Calculated properties

compound; symmetry; method; remark; formation enthalpy [eV per atom]
K2CuF2Br2; C2/m; r2SCAN; -; -2.0
CdSnPAs; R3m; PBEsol; -; 0.0
tantalum niobium arsenide (Ta3NbAs4); C2; HSE06; -; -0.8
CdHg2Zn2Se5; Imm2; LDA; doubtful: it includes the strain energy of another functional's geometry; -0.4
Zr4TeS3; Pmm2; PBEsol; -; -1.5
barium silver hafnium selenide (BaAg2HfSe4); I222; AM05; -; -1.0
MgScTa intermetallic; P3m1; PBEsol; -; 0.2
SrNb2Si2C; P4/mmm; LAK; -; -0.4
strontium calcium telluride (SrCaTe2); R-3m; HSE06; doubtful: it includes the strain energy of another functional's geometry; -1.9
CoCu8 intermetallic; I4/mmm; r2SCAN; -; 0.1
titanium manganese rhodium silicide (TiMnRhSi); F-43m; PBEsol; -; -0.8
TiTaRu2 intermetallic; Cmcm; r2SCAN; -; -0.6